DFT results

compound	symmetry	method	bulk modulus K [GPa]
monoclinic PbSn₃(PO₄)₄	P2₁	PBEsol	52
orthorhombic K₂SiO₃	Cmce	r2SCAN	46